1. Ta(CH3)Cl(a) → Ta(CH3)(a) + Cl(a) on the Si-terminated (10-12) face of TaSi2: harmonic transition-state theory on r2SCAN+rVV10//rev-vdW-DF2 (remark: the same calculation in rev-vdW-DF2 missed its lab check on barriers) log10(k1/s⁻¹), forward step, T = 200 °C 4.9, log10(k1/s⁻¹), forward step, T = 300 °C 6.5, log10(k1/s⁻¹), forward step, T = 400 °C 7.6, log10 of the site-normalized backward rate constant in s⁻¹ at unit coverages, 300 °C 8.1
2. the reaction Ti(CH3CH(CH3)O)3(CH3C(CH3)O)* → Ti(CH3CH(CH3)O)3* + CH3C(CH3)O* on Si-terminated C49-TiSi2(021) (axes a < c < b): harmonic transition-state theory on rev-vdW-DF2 (remark: this method missed its lab check on barriers; the barrier may be too low, as DFT didn't follow the whole path) log10(k1/s⁻¹), forward step, T = 200 °C -2.4, log10(k1/s⁻¹), forward step, T = 300 °C 0.0, log10(k1/s⁻¹), forward step, T = 400 °C 1.8
3. CH2OH* → CHOH* + H* on Cu(111): harmonic transition-state theory on rev-vdW-DF2 (remark: this method missed its lab check on barriers) log10(k1/s⁻¹), forward step, T = 200 °C 5.3, log10(k1/s⁻¹), forward step, T = 300 °C 6.6, log10(k1/s⁻¹), forward step, T = 400 °C 7.6, log10 of the site-normalized backward rate constant in s⁻¹ at unit coverages, 300 °C 9.4
4. cyclo[C(CH2CH3)(O)CCHCHCH]* + O* → cyclo[C(CH2CH3)(O)CCCHCH]* + OH* on Ru(10-15): harmonic transition-state theory on rev-vdW-DF2 (remark: this method missed its lab check on barriers) 200 °C forward rate constant per site at unit coverages, log10(k/s⁻¹) -1.8, 300 °C forward rate constant per site at unit coverages, log10(k/s⁻¹) 0.9, 400 °C forward rate constant per site at unit coverages, log10(k/s⁻¹) 2.7, log10 of the site-normalized backward rate constant in s⁻¹ at unit coverages, 300 °C 1.7
5. cyclo[C(CH2CH3)(O)CHCHCHCH]* + O* → cyclo[C(CH2CH3)(O)CHCCHCH]* + OH* on Rh(211): harmonic transition-state theory on RPBE//rev-vdW-DF2 (remark: a lower minimum lies just before the saddle) 200 °C forward rate constant per site at unit coverages, log10(k/s⁻¹) 2.3, 300 °C forward rate constant per site at unit coverages, log10(k/s⁻¹) 4.2, 400 °C forward rate constant per site at unit coverages, log10(k/s⁻¹) 5.5
6. CH2CO* dissociation into CH2* and CO* on Pt(111): harmonic transition-state theory on rev-vdW-DF2 (remark: this method missed its lab check on barriers) log10(k1/s⁻¹), forward step, T = 200 °C 3.7, log10(k1/s⁻¹), forward step, T = 300 °C 5.5, log10(k1/s⁻¹), forward step, T = 400 °C 6.7, log10 of the site-normalized backward rate constant in s⁻¹ at unit coverages, 300 °C 1.1, log10 of the reaction probability per gas-surface collision at 300 °C 0.0
7. the reaction CH3O* → CH3* + O* on Ir(211): harmonic transition-state theory on optB88-vdW//rev-vdW-DF2 (remark: the same calculation in rev-vdW-DF2 missed its lab check on barriers) log10(k1/s⁻¹), forward step, T = 200 °C -1.8, log10(k1/s⁻¹), forward step, T = 300 °C 0.8, log10(k1/s⁻¹), forward step, T = 400 °C 2.7, log10 of the site-normalized backward rate constant in s⁻¹ at unit coverages, 300 °C -5.5
8. surface reaction AlBr(ads) → Al(ads) + Br(ads) on Mo(111): harmonic transition-state theory on optB88-vdW//rev-vdW-DF2 (remark: the same calculation in rev-vdW-DF2 missed its lab check on barriers) log10(k1/s⁻¹), forward step, T = 200 °C 11.6, log10(k1/s⁻¹), forward step, T = 300 °C 11.7, log10(k1/s⁻¹), forward step, T = 400 °C 11.8, log10 of the site-normalized backward rate constant in s⁻¹ at unit coverages, 300 °C 7.3, log10 of the reaction probability per gas-surface collision at 300 °C 0.0
9. adsorbed-state dissociation Ni(CH3N(CH3)CH2C(CH3)O)* → Ni* + CH3N(CH3)CH2C(CH3)O* on NiAl(110) terminated by both Al and Ni: harmonic transition-state theory on rev-vdW-DF2 (remark: this method missed its lab check on barriers) log10(k1/s⁻¹), forward step, T = 200 °C 1.2, log10(k1/s⁻¹), forward step, T = 300 °C 3.0, log10(k1/s⁻¹), forward step, T = 400 °C 4.2, log10 of the site-normalized backward rate constant in s⁻¹ at unit coverages, 300 °C 6.9
10. reaction Pt(CH3C(O)CHC(CH2)O)(acac)* → Pt(acac)* + CH3C(O)CHC(CH2)O* on Si-terminated PtSi(011) (axes b < a < c), acac: acetylacetonate: harmonic transition-state theory on r2SCAN+rVV10//rev-vdW-DF2 (remark: the same calculation in rev-vdW-DF2 missed its lab check on barriers; the barrier may be far too high, as the path may not begin at the reactant's lowest pose) log10(k1/s⁻¹), forward step, T = 200 °C 8.2, log10(k1/s⁻¹), forward step, T = 300 °C 9.1, log10(k1/s⁻¹), forward step, T = 400 °C 9.8, log10 of the site-normalized backward rate constant in s⁻¹ at unit coverages, 300 °C -1.8
11. decomposition of chemisorbed or physisorbed CH3N(CH3)CH2CHN(CH2)CH3 to surface-bound CH3N(CH3)CH2CN(CH2)CH3 and H on Al/Co-terminated CoAl(110): harmonic transition-state theory on RPBE//rev-vdW-DF2 log10(k1/s⁻¹), forward step, T = 200 °C 7.0, log10(k1/s⁻¹), forward step, T = 300 °C 8.1, log10(k1/s⁻¹), forward step, T = 400 °C 8.9, log10 of the site-normalized backward rate constant in s⁻¹ at unit coverages, 300 °C 3.2
12. formation of MoF* and HF* from MoF2* and H* on Si-terminated MoSi2(10-11) (hexagonal phase): harmonic transition-state theory on RPBE//rev-vdW-DF2 (remark: the saddle is only one stage's, and another may be higher; DFT didn't follow the whole path) 200 °C forward rate constant per site at unit coverages, log10(k/s⁻¹) 3.6, 300 °C forward rate constant per site at unit coverages, log10(k/s⁻¹) 5.5, 400 °C forward rate constant per site at unit coverages, log10(k/s⁻¹) 6.8, log10 of the site-normalized backward rate constant in s⁻¹ at unit coverages, 300 °C 9.2